Computed values

Formula & Space group & Case & Method & Remark & Result \\
\hline
amorphous Al2O3 surface at a coverage of 7.2 OH per nm² & - & Ta atom (in C16H41N4Ta; bonded to 4 N, and to O of the surface) of reacted Ta(NtBu)(NEt2)3 (turned into C16H41N4Ta (with H2 from the slab, on O)), surface coverage 0.45 nm⁻² & PBEsol ΔSCF on r2SCAN+rVV10 geometries & its lab check passed, but had no case like this; one small patch, and a learned potential made the glass; the surface is metastable, as it has a lower form; its calibration, in a metal, may not carry over; other products may be lower; less sure for a transition metal in a compound & Ta 4f7/2 binding energy (referenced to the vacuum level of the adsorbate-free surface, calibrated to one measured line) 29.14 eV \\
gaseous IrF2Cl2 & - & name: dichlorodifluoroiridium & binary-encounter-Bethe (BEB) theory on Hartree-Fock orbitals with an ωB97M-V threshold & not checked against measurements; its ionization threshold is unsure & total cross section for ionization by electron impact at 12 eV 0.0540 Å²; total cross section for ionization by electron impact at 15 eV 0.687 Å² \\
4H-SiC & - & point defect Rh_Si, 4H polytype, charge -2, spin 3/2, on the hexagonal site of Si, about C3v symmetry, nucleus: Rh with 4 C at 2.07 to 2.09 Å, part of the defect and with the most spin & r2SCAN on HSE06 geometries & transition-metal guests' couplings missed their lab check; the orbital term is left out, and may be large & isotropic ¹⁰³Rh hyperfine coupling a 23.9 MHz; anisotropic ¹⁰³Rh hyperfine constant b (A∥ = a + 2b) 0.42 MHz \\
ZnEt2 adsorbed on GaN(0001), with three Cl for every four top Ga atoms & - & molecular adsorption, coverage 0.95 nm⁻² & r2SCAN+rVV10 & the slab has an unscreened polarization field & adsorbate net charge from Bader analysis 0.01 e; change in vacuum level on adsorption 0.02 eV \\
ClF3 on chlorinated monoclinic HfO2(-111) with 2.3 terminal and 6.9 bridging Cl per nm² & - & molecular adsorption, coverage 0.76 nm⁻² & r2SCAN+rVV10 & not checked against measurements; partly dissociated, with a bond stretched by over 18%; at best metastable, as a reacted form is lower in r2SCAN+rVV10 & ΔE_ads (negative means binding) -0.71 eV \\
β-Si3N4(0001) with 6.0 NH2/nm² and 6.0 NH/nm² & - & band of the Si-N stretch of NH2 bonded to Si (mixed with the motion of the slab's own bonds; rock of NH2 bonded to Si; 7 modes per cell) at the reacting site after the step N-MoF5* + NH3 → N-MoF4(NH2)* + HF (earlier: MoF6 binds at N-H and loses F as HF; one surface proton had also moved), cell area 1.5 nm² & DFT-PBEsol & such values missed their lab check in r2SCAN+rVV10; the product may have lower forms & harmonic freq. (intensity-weighted avg.) 862 cm^-1 \\
O vacancy near the a-HfO2/monolayer-WSe2 interface & - & 6.3 Å into the amorphous HfO2 from interface 1, total charge 0, reaction: among the atoms of the O vacancy + H2, a step that breaks Hf-O, Hf-O, Hf-O and Hf-H and forms Hf-H and Hf-O & HISS & one path at one site in one model; a more direct path may be much lower; not checked against measurements & back-reaction barrier, Eb,rev 0.33 eV \\
Re_3 on bare Ge(100)-p(2×2) featuring buckled surface dimers, no passivation & - & putative global minimum, including any reaction with the surface & r2SCAN+rVV10 & this method missed its lab check; an atom lies within the surface; may include a change of the surface itself; the lowest form lies wholly beneath the top layer; it reacts with the surface, and a lower structure may well be missing & −E_form per atom of the adsorbed cluster, relative to isolated adatoms (positive = stable) 0.36 eV \\
amorphous In-Ga-Zn oxide (In:Ga:Zn = 1:3:6) & - & O atom (of a hydroxyl; neighbours Zn at 1.94 Å (which has 4 O), Zn at 1.99 Å (5 O), Zn at 2.07 Å (5 O); H at 0.991 Å; 0.99 Å from the defect) at interstitial H (charge +1; as a hydroxyl; nearest metals Zn at 2.3 Å, Zn at 2.4 Å, Zn at 2.5 Å, Ga at 2.8 Å and Zn at 2.8 Å) & LAK with a full core hole on r2SCAN geometries & such values missed their lab check; a learned potential made the glass & O K-edge XANES onset shift (same atom, with defect minus without) 2.36 eV; shift of the intensity-weighted mean energy of the O K-edge absorption vs. the same atom with the defect absent 1.09 eV \\
SiF3I on ZrSi2(021) (axes c < a < b), Si termination & - & - & optB88-vdW//rev-vdW-DF2 & the same calculation in rev-vdW-DF2 missed its lab check on binding energies & harmonic Gibbs free energy of adsorption at 10 Pa and 200 °C 0.75 eV; harmonic Gibbs free energy of adsorption at 10 Pa and 300 °C 0.98 eV; harmonic Gibbs free energy of adsorption at 10 Pa and 400 °C 1.22 eV \\
Ga2O3 in the amorphous state & - & O atom (bonded to 3 Ga; 3.32 Å from the defect) at interstitial H (charge -1; as H on metal; nearest metals Ga at 1.5 Å, Ga at 2.5 Å, Ga at 2.8 Å, Ga at 3.2 Å and Ga at 3.4 Å) & DFT (r2SCAN) & not checked against measurements; a learned potential made the glass; usually not the lowest form at this charge; without the cell's charged background, about 0.2 eV higher per unit of positive charge; with the core hole its sign may differ & initial-state contribution to the O 1s binding energy shift from the average over O atoms in the defect-free film -0.17 eV; initial-state ΔBE(O 1s) vs. the same atom without the defect -0.31 eV \\
AlAs (F-43m) with Mg on 6.25% of the Al sites (1.4×10²¹ cm⁻³) & - & periodic array of neutral dopants, at the undoped r2SCAN lattice & DFT (r2SCAN) & not checked against measurements & difference in Fermi level depth in the valence band (with SOC minus without, undoped host, rigid bands, equal hole count) 0.087 eV \\
Al2SbAs & P-4m2 & interstitial F, an ordered alloy & G0W0 from r2SCAN + r2SCAN+rVV10 relaxation energies & not converged with the cell's size; a lower state may be missing; spin-orbit coupling matters here, and is left out; a charge may not be stable; not checked against measurements & ε(+/0) − Ev 0.18 eV \\
ScAl2 & Fd-3m & N_i–v_Al pair & PBEsol + defect scattering theory & not checked against measurements & residual resistivity increase per at.% of defects, dilute limit 39.2 μΩ cm per at.% \\
the reaction Ni(CO)4* → Ni(CO)3* + CO* on Ni-terminated δ-Ni2Si(100) (axes b < a < c) precovered with 4.8 I per nm² & - & 1.05 nm² cell & harmonic transition-state theory on RPBE//rev-vdW-DF2 & the saddle has no imaginary mode on a rigid slab; the layer rearranges into a higher form than its reference, and a lower one may exist; may be too fast, as any rise to the separated fragments isn't counted & log10(reaction probability per collision from the gas) at 300 °C, site blocking by the layer ignored -9.4 \\
monolayer of SnSe isostructural with SnS & - & at +2% strain along the zigzag axis with the other axis held, in a form that is relaxed from a start with the two planes slid opposite ways, and the metals close together between the chalcogens, on the polar form's lattice & DFT (r2SCAN) & not checked against measurements & E − E_polar 190.09 meV per 4-atom cell \\
cubic Y2O3 & - & F_O–H_i pair, charge 0, C1 symmetry, local vibrational mode: the 3rd highest of 3 & DFT (r2SCAN) & - & harmonic vibrational wavenumber 969 cm^-1; harmonic mode frequency ω (80-site supercell, Brillouin zone sampled at one point) 970 cm^-1; harmonic wavenumber with deuterium substituted for the hydrogen atom of the defect 709 cm^-1 \\
non-crystalline In–Ga–Zn oxide with [In]:[Ga]:[Zn] = 1:2:1 & - & Zn atom (bonded to 4 O; 3.30 Å from the defect) at interstitial H (charge +1; as a hydroxyl; nearest metals Ga at 2.3 Å, Ga at 2.6 Å, In at 2.7 Å, Ga at 2.8 Å and In at 3.0 Å) & HSE06 on r2SCAN geometries & such values missed their lab check; a learned potential made the glass & ⁶⁷Zn quadrupole coupling constant (C_Q) -12.4 MHz \\
heavily germanium-doped GaSb (F-43m, 1.1×10²¹ dopant atoms/cm³ on 6.25% of the antimony sites) & - & ordered doping with neutral centers, lattice parameters constrained to undoped r2SCAN+rVV10 values, excluding spin-orbit coupling & TASK on r2SCAN geometries & not checked against measurements & ΔEV on doping (host-core aligned) 0.113 eV; unfolded spectral weight of the valence band maximum 99 %; Ge contribution to the valence band maximum 4.3 %; doping-induced conduction band edge shift (aligned at the host cores) 0.055 eV; conduction-band-edge spectral weight after doping 99 %; proportion of the CBM wavefunction residing on Ge 3.1 % \\
interstitial Au in amorphous Si3N4 & - & defect charge -1, EF at mid-gap, mean over cells (lowest-energy site in each) & r2SCAN+rVV10 on r2SCAN geometries & not checked against measurements; a learned potential made the glass; the guest binds to a flaw of the glass in some cells & dissolution energy relative to bulk Au 1.86 eV; solution energy relative to a free gold atom -1.96 eV \\
the reaction SiHF2* → SiF2* + H* on Si-terminated HfSi(210) (axes b < c < a) & - & - & RPBE//rev-vdW-DF2 & - & activation energy (Ea) relative to the adsorbed reactant state 0.30 eV \\
atomic H adsorbed on Ru(0001) precovered with 1.3 cod per nm² & - & 1.59 nm² cell, cod: 1,5-cyclooctadiene & RPBE//rev-vdW-DF2 & the same calculation in rev-vdW-DF2 missed its lab check on clean surfaces & formation energy with H2(g) as the reference state -0.46 eV \\
individual Sn atom on the (100) surface of Ta & - & - & RPBE & the same calculation in r2SCAN+rVV10 missed its lab check on metal adatoms & adsorption energy relative to the free atom (negative = bound) -4.417 eV \\
gas-phase ligand exchange MoHCp(CO)3 + SiH3N(CH3)2 → Mo(N(CH3)2)Cp(CO)3 + SiH4 & - & - & ωB97X-D3(BJ) & - & singlet TS entropy relative to isolated reactants (T = 298 K, p = 1 bar) -208.9 J/(mol K); ΔZPVE from the separated reactants to the singlet TS 4.1 kJ/mol \\
monoclinic ZrO2 & P21/c & Os on Zr's site, charge 0, spin 1, about C1 symmetry, nucleus: Zr with 7 O at 2.04 to 2.31 Å, 3.41 Å from the atom with the most spin & hybrid DFT (HSE06) & - & atomic spin population (Voronoi partitioning) 0.003 electrons; local s-channel spin population (PAW-sphere projection) 0.002 electrons; d-projected spin magnetization within the atom's PAW sphere 0.002 electrons \\
rock-salt MgO & - & Ti_Mg–v_O pair, charge -1, spin 3/2, about C4v symmetry, nucleus: Mg with 5 O at 2.12 to 2.13 Å, 3.92 Å from the atom with the most spin & PBEsol on HSE06 geometries & not a gapped ground state in this method; the isotropic part lacks core polarization & ²⁵Mg Fermi contact term a_iso 3.87 MHz; axial component b of the ²⁵Mg hyperfine tensor (A∥ = A_iso + 2b) 0.09 MHz \\
bilayer with ZrS2 below and PtSSe above, AbC AcB stacking, PtSSe layered S-Pt-Se from the bottom & - & sites labeled bottom to top, uppercase for anions and lowercase for cations, strained to the same lattice parameter & optB86b-vdW & not checked against measurements & out-of-plane potential difference (top minus bottom, in vacuum) 671.3 mV; frequency of the shearing vibration between rigid layers 17.4 cm^-1; ω_LBM (rigid layers) 35.5 cm^-1 \\
ordered Ga0.875Al0.125As & F-43m & point defect K_Al, atomically ordered alloy & hybrid DFT (HSE06) & - & highest stable charge state 0.00 e; minimum stable charge q_min -2 e \\
reaction CO* → C* + O* on Al/Co-terminated CoAl(110) precovered with 6.6 CO per nm² & - & surface cell area 0.91 nm² & harmonic transition-state theory on r2SCAN+rVV10//rev-vdW-DF2 & the same calculation in rev-vdW-DF2 missed its lab check on clean surfaces' barriers; the layer rearranges into a higher form than its reference, and a lower one may exist; the energy of spin polarization is rev-vdW-DF2's; the slab's lower magnetic state isn't used & log10 kb (s⁻¹ per site, unit coverages) at 300 °C -4.5 \\
zinc-blende ZnS & F-43m & Al_Zn–v_Zn pair, charge -1, atom: S with 1 Al at 2.21 Å and 2 Zn at 2.31 Å, 2.2 Å from the defect & PBEsol ΔSCF on r2SCAN geometries & such values missed their lab check, which had only other elements & S 2p core-level binding energy shift from the defect-free crystal -0.67 eV \\
amorphous indium-gallium oxide (1:2 In:Ga) & - & O vacancy with one H 2.4 Å away (charge 0; as H on metal; the missing O was bonded to 2 In and 1 Ga; the metals nearest to the vacant site are Ga at 1.7 Å, In at 2.0 Å, In at 2.6 Å, In at 3.1 Å and Ga at 3.5 Å) & LAK on r2SCAN geometries & not checked against measurements; a learned potential made the glass; this form is never the stable one in HSE06 & second-moment width √M2 of the full In, Ga and H ESR hyperfine envelope 141.1 mT; standard deviation of the full EPR spectrum due to In, Ga and H hyperfine splittings excluding the largest-contributing nucleus 15.5 mT; spin participation number divided by the number of atoms in the cell (N ≈ 180) 0.025 \\
the reaction Al(C2H5)3* → Al(C2H5)2* + C2H5* on Al-terminated θ-CuAl2(001) precovered with 2.2 hfac per nm² & - & 1.83 nm² cell, hfac: hexafluoroacetylacetonate & RPBE//rev-vdW-DF2 & the barrier may be too high, as the path starts above the reactants' lowest state; the surface itself rearranges; counts from the reactant's rearranged layer; the top may be too high, as its layer is in a higher form than the reactant's; the search may have missed a lower arrangement of the layer; only an estimate, as no saddle converged; it binds differently on the clean surface; the clean surface's cell may differ in width & ETS(covered) − ETS(clean), both relative to the gas phase 0.64 eV \\